First-principles data

compound & system & functional & remark & result \\
\hline
nitrogen-on-oxygen substitutional defect in Ga2O3 (amorphous) & O site, d(Ga–O) = 1.83, 1.91, 1.92 Å in the defect-free cell, E_F = E_CBM, chemical potentials from ½N2 and ½O2 & HISS & a learned potential made the glass; not checked against measurements, and a related check on crystals missed; one site in one model & formation energy in charge state +1 7.27 eV; formation energy in charge state -1 2.64 eV \\
reaction Rh(acac)(CO)2* + H* → Rh(CO)2* + Hacac* on Rh(211) & Hacac: acetylacetone (enol), acac: acetylacetonate & rev-vdW-DF2 & - & Rh-O bond length in the transition state (breaking bond) 2.54 Å; d(O–H) at the transition state for the incipient bond 1.38 Å; magnitude of the TS imaginary frequency with the slab atoms held fixed 693 cm^-1; net Bader charge of the adsorbate at the transition state -0.47 e; ZPVE correction to the forward barrier height -0.06 eV \\